compound; space group; system; theory; remark; result
tetragonal YOF; #129; substitutional vanadium on the Y site, growth conditions most conducive to defect formation; r²SCAN with HSE06 band edges; -; defect formation energy at the valence band maximum (q = -4) 24.10 eV
Ir₂Eu₃H₁₂; #164; -; r2SCAN; -; "principal component of the electric field gradient at the iridium site 0.34 ×10²¹ V/m²; EFG asymmetry parameter η at the Ir site 0.00; magnitude of the Ir quadrupole coupling constant 6.67 MHz; highest Ir NQR frequency 3.33 MHz"
BiCs₃F₇; #8; -; r2SCAN; -; volume per atom 23.2 Å^3/atom
AgPtLa₂; #123; -; r2SCAN; -; "principal component of the electric field gradient at the platinum site -5.23 ×10²¹ V/m²; EFG asymmetry parameter η at the Pt site 0.00"
Ca9In4; I4/m; -; r2SCAN; -; 66 component of the elastic stiffness tensor in Voigt notation 7.0 GPa
BaSb₂O₆; #162; substitutional W on the Sb site, growth conditions most conducive to defect formation; r²SCAN with HSE06 band edges; -; defect formation energy E^f for a mid-gap Fermi level -0.04 eV
In₂AgSr₈; #12; -; r2SCAN; -; resistivity–mean free path product along the worst axis 114 ×10⁻¹⁶ Ω m²
In₂Ba₄O; #2; -; r2SCAN; -; formation energy from the elements -1.14 eV per atom
AuNiSr₂N; #123; -; r2SCAN; -; "principal component of the electric field gradient at the gold site -10.3 ×10²¹ V/m²; EFG asymmetry parameter η at the Au site 0.00; magnitude of the Au quadrupole coupling constant 136 MHz; highest Au NQR frequency 67.8 MHz"
CuIrY; #74; -; r2SCAN; -; "principal component of the electric field gradient at the iridium site -32.6 ×10²¹ V/m²; EFG asymmetry parameter η at the Ir site 0.50; magnitude of the Ir quadrupole coupling constant 644 MHz; highest Ir NQR frequency 335 MHz"
AuI₇; #2; 197Au Mössbauer parameters; r²SCAN+rVV10; -; "Mössbauer quadrupole splitting of gold 1.18 mm/s; principal component of the electric field gradient at the gold site 9.75 ×10²¹ V/m²; EFG asymmetry parameter η at the Au site 0.97"
Ir₄MgSi₆; #121; 193Ir Mössbauer parameters; r2SCAN; -; "Mössbauer quadrupole splitting of iridium -0.84 mm/s; principal component of the electric field gradient at the iridium site -5.08 ×10²¹ V/m²; EFG asymmetry parameter η at the Ir site 0.70"
Cu₂IrSr; #166; -; r2SCAN; -; "principal component of the electric field gradient at the iridium site 14.5 ×10²¹ V/m²; EFG asymmetry parameter η at the Ir site 0.00"
ThRh₃(100) [Pm3̄m]/TaN(100) [Fm3̄m]; -; -; r²SCAN+rVV10; the work of separation and contact potential missed their lab checks; work of interfacial separation 3.44 J/m^2
W₂Ba₃O₉; #167; substitutional Ta on the W site, growth conditions most conducive to defect formation; r²SCAN with HSE06 band edges; -; "defect formation energy at the valence band maximum (q = 0) 1.62 eV; defect formation energy at the valence band maximum (q = -1) 2.91 eV"
Sb₂Se₂S; #166; hole carriers; HSE06 + spin-orbit coupling; -; maximum power factor divided by relaxation time at 900 K 82 ×10¹⁰ W/(m K² s)
SnCa₂O₄; #64; hole carriers; HSE06 + spin-orbit coupling; -; "Seebeck coefficient α for a doping density of 1e+18/cm³ at 900 K 887 μV K⁻¹; Seebeck coefficient α for a doping density of 1e+19/cm³ at 900 K 689 μV K⁻¹; Seebeck coefficient α for a doping density of 1e+20/cm³ at 900 K 491 μV K⁻¹; Seebeck coefficient α for a doping density of 1e+21/cm³ at 900 K 295 μV K⁻¹"
Ga₃Ir₄La₂Ge; #115; -; r2SCAN; -; EFG asymmetry parameter η at the La site 0.13
Zn₈Au₂Ag₃; #166; 197Au Mössbauer parameters; r2SCAN; -; "Mössbauer quadrupole splitting of gold -0.98 mm/s; principal component of the electric field gradient at the gold site -9.29 ×10²¹ V/m²; EFG asymmetry parameter η at the Au site 0.00"
Ir₂Y₇S₂; #44; 193Ir Mössbauer parameters; r2SCAN; -; "Mössbauer quadrupole splitting of iridium -5.12 mm/s; principal component of the electric field gradient at the iridium site -30.3 ×10²¹ V/m²; EFG asymmetry parameter η at the Ir site 0.77"
Mg₂SeS; #122; -; r2SCAN; -; "largest component of the Pockels tensor 0.11 pm/V; largest EO figure of merit n³r 0.86 pm/V; maximum electro-optic figure of merit n³r/ε (ε along the field) 0.13 pm/V"
Mg3IrAg; Cmcm; -; r2SCAN; -; "principal component of the electric field gradient at the iridium site -8.33 ×10²¹ V/m²; EFG asymmetry parameter η at the Ir site 0.15; magnitude of the Ir quadrupole coupling constant 164 MHz; highest Ir NQR frequency 82.5 MHz; EFG asymmetry parameter η at the Ag site 0.67"
Ti2Te3; R-3; -; r2SCAN; -; "Curie point 87 K; magnetic transition temperature (MFA) 134 K; Curie-Weiss temperature θCW 123 K"
Bi₂TeI; #166; -; r²SCAN + spin-orbit coupling; The undoped crystal's own electrons and holes change the coefficient by 10 μV/K or more up to 10²⁰ per cm³ at 300 K, up to 10²⁰ at 600 K and up to 10²¹ at 900 K, and the second set's often at heavier doping and lower temperature too. Those values, of which some even have their sign reversed, hang on the overlap, and on giving electrons and holes the same relaxation time. r2SCAN can close a real gap. HSE06 gives these bands no gap; "undoped Seebeck coefficient at 300 K -8 μV K⁻¹; undoped Seebeck coefficient at 900 K -4 μV K⁻¹"